Task: estimate the RPBE//rev-vdW-DF2 result for CHCCHCHCHCCH(a) → CHCCHCHCHCC(a) + H(a) on the Rh(100) facet (remark: not checked against measurements).
Answer: reaction energy at infinite separation of the adsorbed species 0.30 eV

Task: estimate the r²SCAN molecular dynamics result for one impact of a neutral 50 eV Ar atom on chlorinated monoclinic-phase HfO₂(1̄11), 2.3 nm⁻² terminal Cl plus 6.9 nm⁻² bridging Cl (incident along the normal, aimed at a point 0.1 Å from the middle of the widest gap between the top atoms, on a line that passes 0.14 Å from O 0.6 Å below the top and 1.89 Å from Hf 0.1 Å below the top, slab at 0 K, depths below the host's highest atom, negative above it) (remark: one trajectory, not a mean).
Answer: E_kin,proj(t = 26.9 fs) 33.62 eV, E_kin,proj(t = 30.2 fs) 23.16 eV, E_kin,proj(t = 62.5 fs) 7.08 eV, E_kin,proj(t = 102.2 fs) 1.95 eV, E_kin,proj(t = 207.8 fs) 1.79 eV and E_kin,proj(t = 330.8 fs) 0.42 eV

Q: What does r²SCAN+rVV10 give for vitreous ZnSnO₃ (over 5 cells of 105 atoms) (remark: a learned potential made the glass)?
A: The density is 6.34 g/cm³.

Q: What does ωB97M-V//r²SCAN+rVV10 give for MgCp2 adsorbed on bare rutile TiO2(110) (coverage 0.87 per nm², reacted: split into MgC5H5 (on O) and C5H5 (on Ti), 5 Mg-C bonds opened) (remark: not checked against measurements; depends on the slab's thickness; other products may be lower)?
A: The adsorption energy with surface reaction, referenced to the gas-phase molecule (exothermic negative) is -1.88 eV.

Q: What does HSE06 hybrid DFT give for Hf on Si's site near the interface of monoclinic HfO2(001) on amorphous SiO2 (1.6 Å into the amorphous SiO2 from interface 2, at a site bonded to 4 O, Fermi level at the VBM of monoclinic HfO2, against hcp Hf and Si) (remark: one site in one model; a hybrid's energy for a metal is a doubtful reference; not checked against measurements)?
A: The formation energy (q = 0) is 0.00 eV.

Q: What does rev-vdW-DF2//r²SCAN+rVV10 give for a neutral Mg atom on Ga's site in clean GaAs(111)A-2×2 (1.66 nm² cell) (remark: r2SCAN+rVV10 missed its lab check; a carrier lies partly on the slab's underside)?
A: The segregation energy from the fifth atomic plane to the topmost plane (negative means favourable) is -0.17 eV and the total-energy difference E3 − E5 for segregation from the fifth to the third atomic layer is -0.15 eV.

Q: What does r2SCAN meta-GGA give for polar orthorhombic Hf₀.₅Zr₀.₅O₂ (space group 29) with cation-site Sc at 12.5% and compensating O vacancies on 3.12% of the O sublattice ((111) film at 0% biaxial strain, one quasi-random Hf14Zr14Sc4O62 cell, lowest unconstrained path found for polarization reversal in 32 formula units) (remark: not checked against measurements)?
A: The switching barrier Eb is 23.6 meV per formula unit.

Task: estimate the PBE0-D3(BJ)/SMD//B3LYP-D4 with no outer waters result for the aqueous conversion of [WF2(OH)3(H2O)]⁻ (octahedral, triplet) to [WOF2(OH)]⁻ (square planar, singlet) (balanced by liquid water) (remark: not checked against measurements).
Answer: standard Gibbs free energy change at 25 °C 24.9 kJ mol⁻¹

Task: estimate the r²SCAN on HSE06 geometries result for a Mg_Ga-Mg_Ga pair in beta-Ga₂O₃ (charge +1, spin 3/2, on the Ga site with 6 O at a mean 2.00 Å and the Ga site with 6 O at a mean 2.00 Å, about C1 symmetry, nucleus: O with 2 Ga at 1.91 to 2.12 Å and 1 Mg at 2.15 Å, with the most spin).
Answer: quadrupolar coupling constant χ of oxygen-17 -11.9 MHz and integrated spin magnetization in the atom's Voronoi volume 0.771 electrons

Q: What does RPBE ΔSCF on r²SCAN+rVV10 geometries give for an F atom (bonded to 3 Ta of the surface; one of 2 alike) of reacted WF6 (split into F4W (on Ta) and 2 × F (on Ta)) on adsorbate-free Ta(110) (coverage 0.81 per nm²) (remark: its lab check passed, but had no case like this; other products may be lower)?
A: The F 1s core-level binding energy relative to EF (calibrated against one experimental peak) is 685.35 eV.

Task: estimate the PBEsol on r²SCAN+rVV10 geometries result for a free-standing (100) film of 6 cation layers cut from body-centred tetragonal (P42/mnm) ZnO (indexed on a 5.5 × 5.5 × 3.3 Å cell, 2×1 cell, with 2 H2O taken up on each face per 36 Å² cell) (remark: not checked against measurements; sensitive to the arrangement of H).
Answer: magnitude of the vacuum-level step across the film 0.00 eV

Q: What does r2SCAN meta-GGA give for Si3Ge (P-4m2) with Ti on 6.25% of the Ge sites (7.5×10²⁰ cm⁻³) (ordered alloy, periodic array of neutral dopants, at the undoped r2SCAN lattice, no spin-orbit coupling) (remark: not checked against measurements; the conduction band edge is ill-defined)?
A: The doping-induced shift of the lowest level of the split conduction band edge is -0.153 eV, the spectral weight of the lowest level formed by splitting of the conduction band edge Ec is 44 %, the ΔEC on doping, 2nd-lowest sublevel of the split edge is 0.285 eV and the spectral weight of the second-lowest level of the split conduction band edge is 42 %.

Q: What does DFT (PBEsol) give for Ru migration by the interstitial mechanism in rutile SnO2 (space group P42/mnm) (path: the lowest for long-range travel, charge +2) (remark: a change of spin could lower the barrier; a rival form or path lies close; the supercell may bias an open shell's anisotropy; not checked against measurements)?
A: The lowest principal component of the activation elastic dipole tensor, transition state minus the orientation average of the ground state (positive if the crystal expands) is -17.7 eV, the intermediate principal value of the saddle-point elastic dipole tensor relative to the orientation-averaged ground state (positive = expansive) is 16.2 eV and the highest principal value of the activation elastic dipole tensor (saddle point minus orientation-averaged ground state, positive for expansion) is 20.1 eV.

Q: What does PBEsol on HSE06 geometries give for a F_O-V_O pair in quartz-type GeO₂ (charge 0, spin 1/2, about C1 symmetry, nucleus: O with 2 Ge at 1.74 to 1.78 Å, 4.13 Å from the atom with the most spin) (remark: this charge is never the stable one)?
A: The ¹⁷O hyperfine coupling (Axx + Ayy + Azz)/3 is -55.4 MHz, the anisotropic ¹⁷O hyperfine coupling constant b (A∥ = a + 2b) is -11.5 MHz, the quadrupolar coupling constant χ of oxygen-17 is -6.90 MHz and the integrated spin magnetization in the atom's Voronoi volume is 0.073 electrons.

Task: estimate the r2SCAN meta-GGA result for an O atom (bonded to 1 In, 1 Ga and 1 Zn; 2.89 Å from the defect) at an O vacancy (charge 0; the missing O was bonded to 1 In and 3 Zn; nearest metals Zn at 1.5 Å, Zn at 1.6 Å, Zn at 1.6 Å, In at 2.4 Å and Zn at 3.6 Å) in amorphous In-Ga-Zn oxide (In:Ga:Zn = 1:1:4) (remark: not checked against measurements; a learned potential made the glass; with the core hole its sign may differ).
Answer: O 1s BE shift (initial state only) vs. mean O BE of the defect-free film -0.40 eV and initial-state ΔBE(O 1s) vs. the same atom without the defect 0.06 eV

Task: estimate the DD-r²SCAN result for the Re_Mg defect in rock-salt MgO (net spin 3 μB at charge +2 and 2 μB at charge +1) (remark: the carrier changes its orbital on the way; such barriers missed their lab check, and real ones can be far lower).
Answer: electron capture barrier from Marcus theory (initial charge state +2) 1.32 eV, classical hole capture barrier at charge +1 from the configuration coordinate diagram 2.49 eV and Marcus barrier height for hole trapping at the defect with charge +1 2.29 eV

Q: What does DD-PBE0 + transition-state theory with r²SCAN prefactors give for the F_O defect in a-Ga-Zn-O (Ga/Zn = 5/1) (mean over sites) (remark: a learned potential made the glass; not checked against measurements; a lower hop is often missed; one hop doesn't show how mobile it is)?
A: The log10 Γ for the lowest-barrier hop of F to another site, Γ in s⁻¹, q = +1, 100 °C is -4.4, the log10 Γ for the lowest-barrier hop of F to another site, Γ in s⁻¹, q = +1, 250 °C is 0.7 and the log10 Γ for the lowest-barrier hop of F to another site, Γ in s⁻¹, q = +1, 400 °C is 3.5.

Q: What does harmonic transition-state theory on optB88-vdW//rev-vdW-DF2 give for the reaction Pt(CH3)3(Cp)* → Pt(CH2)(CH3)2(Cp)* + H* on Si-terminated PtSi(011) (axes b < a < c) precovered with 17.7 Pt per nm² (1.58 nm² cell) (remark: the same calculation in rev-vdW-DF2 missed its lab check on clean surfaces' barriers; the barrier may be far too high, as the path may not begin at the reactant's lowest pose; may be too fast, as any rise to the separated fragments isn't counted)?
A: The log10 of the reaction probability per incident gas molecule at 300 °C is 0.0.

Task: estimate the r2SCAN meta-GGA result for grain-boundary Ta in fcc Cu (Σ17 symmetric tilt, (410) plane, [001] axis) (one solute atom per 0.79 nm²) (remark: only its sign was checked against measurements).
Answer: change in ideal work of separation per segregant atom, Rice-Wang thermodynamic model, segregant at its most favourable site on either fracture surface (negative if embrittling) 0.68 eV and change in ideal work of separation per area, solute in its most stable free-surface site on either side 0.14 J/m^2

Q: What does HSE06 on r²SCAN geometries give for the recoil ejection of SiO from the surface of β-Si₃N₄ (101̄0) slab, initially bare and then modified by exchanging 2 N for 3 O (3.0 per nm²) (kick along the outward normal to the group SiO as a whole with ligands that it shared with its neighbours, which has 1 Si-N, 2 Si-O and 1 O-Si bonds to the surface and whose Si lies 1.04 Å below the highest atom, 1.32 nm² cell at 0 K) (remark: not checked against measurements)?
A: The neutral SiO removal energy at frozen geometry is 15.62 eV.

Q: What does r²SCAN+rVV10 on rescaled rev-vdW-DF2 geometries give for subsurface fluorine occupying an interstitial position in Si-terminated ZrSi₂(021) (axes c < a < b, the most weakly bound atom of an adsorbed layer of 9.8 F atoms/nm² (6 per cell), with the others left on the surface, most stable site up to 2.58 Å deep) (remark: the same calculation in rev-vdW-DF2 missed its lab check on pure metals; metastable, as a structure with a displaced host atom lies lower)?
A: The energy relative to the adsorbed state F* is 2.78 eV.

Q: What does r²SCAN+rVV10 give for a single TiOF₂ sheet adopting the NbOI₂ crystal structure (relaxed from a polar start) (remark: this method missed its lab check; the polar form is unstable; another form is lower than the polar one)?
A: The polar metal displacement dM along the metal–oxygen chain is 0.183 Å.

Q: What does HISS give for interstitial H near the interface of SiO2 on relaxed Si0.25Ge0.75(001) (8.6 Å into the Si0.25Ge0.75 from interface 1, bonded to 1 Ge + 1 Si at charge +1, bonded to 1 Si at charge -1) (remark: one site in one model; the same calculation in HSE06 missed its lab check)?
A: The Et − Ev (+1/-1), Si₀.₂₅Ge₀.₇₅ is 0.57 eV.

Q: What does r²SCAN+rVV10 give for Zr(NMe2)4 adsorbed on bare TiN(111), ending in Ti (coverage 0.68 per nm², intact) (remark: this method missed its lab check; the slab's magnetism is unchecked; the slab's magnetism is probably much exaggerated; at best metastable, as a reacted form is lower in r2SCAN+rVV10)?
A: The adsorption energy, defined as E(adsorbate/surface) − E(surface) − E(free adsorbate) is -3.54 eV.

Task: estimate the PBEsol ΔSCF on r²SCAN+rVV10 geometries result for a C atom (in C5HF6O2; bonded to 3 F and C; one of 2 alike) of reacted hexafluoroacetylacetone (enol) (split into C5HF6O2 (on Cu) and H (on O)) on clean Cu₂O(111) surface (coverage 0.81 per nm²) (remark: its lab check passed, but had no case like this; another termination may be more stable; the surface is metastable, as it has a lower form; includes a rearrangement of the slab; other products may be lower; less sure, as electrons probably drifted into a level that the hole pulls down).
Answer: BE(C 1s) relative to E_vac of the surface prior to adsorption (single-line experimental calibration) 297.10 eV

Q: What does LAK ΔSCF on r²SCAN geometries give for a Ti atom (bonded to 6 N at 1.77 to 2.42 Å; bonded to the added N; 0.3 Å outside the electrode's outer plane) at N on O's site (2.0 Å into the amorphous Ta2O5 from the electrode's outer plane) in a stack of a-Ta₂O₅ between two TiN(001) contacts (5.2 extra O/nm²) (remark: atoms' shifts narrowly missed their lab check; one small model of the interface)?
A: The Ti 2p BE shift vs. the same atom without the defect is -0.56 eV.

Task: estimate the rev-vdW-DF2 result for an ordered monolayer of the amine C10H6F17N (R-NH2 → RNH2*, R = 1H,1H,2H,2H-perfluorodecyl) on bare GaN(10-10) (2.03 molecules per nm², 1 per cell) (remark: not checked against measurements; protons moved, so the layer isn't quite the equation's product).
Answer: reaction energy per molecule relative to the uncoated surface and gas-phase molecules (negative = favorable) -2.81 eV and reaction energy per unit area relative to the uncoated surface and gas-phase molecules (negative = favorable) -5.7 eV/nm²

Q: What does B2GP-PLYP-D3(BJ)//ωB97X-D3(BJ) give for the gas-phase dissociative electron attachment e⁻ + Co(CO)(NO)(PMe3) → Co(NO)(PMe3)⁻ + CO (remark: not checked against measurements; an electronic state is unsure; a structure keeps a stray imaginary mode)?
A: The 0 K thermochemical limit for the reaction is 1.77 eV.

Q: What does r²SCAN+rVV10 give for HBr adsorbed on fluorinated monoclinic ZrO2(001), with 7.5 bridging F per nm² (coverage 0.93 per nm², intact) (remark: at best metastable, as a reacted form is lower in r2SCAN+rVV10)?
A: The d_min(Br_ads-Zr_surf) is 3.09 Å and the maximum change in Br–H bond length upon adsorption is 0.011 Å.

Task: estimate the RPBE-D3//r²SCAN+rVV10 result for N₂O on the bare In₀.₅Ga₀.₅As(110) surface (coverage 0.69 per nm², intact) (remark: the same calculation in r2SCAN+rVV10 missed its lab check; the alloy is an ordered stand-in).
Answer: adsorption energy, defined as E(adsorbate/surface) − E(surface) − E(free adsorbate) -0.19 eV

Task: estimate the r²SCAN with semicore states result for a Zn atom (bonded to 4 O at 1.91 to 2.14 Å) in a-GaZnO (Ga:Zn = 1:2) (defect-free, quenched sample 5) (remark: such values missed their lab check; a learned potential made the glass).
Answer: nuclear quadrupole coupling constant C_Q of ⁶⁷Zn 25.2 MHz

Q: What does HSE06 on r²SCAN geometries give for a Zn atom (bonded to 4 O; 3.45 Å from the defect) at an O vacancy (charge 0; the missing O was bonded to 2 In and 1 Zn; nearest metals Zn at 1.2 Å, In at 1.9 Å, In at 2.1 Å, Zn at 3.2 Å and Zn at 3.4 Å) in amorphous In-Zn oxide (In:Zn = 1:3) (remark: such values missed their lab check; a learned potential made the glass)?
A: The nuclear quadrupole coupling constant C_Q of ⁶⁷Zn is 12.7 MHz.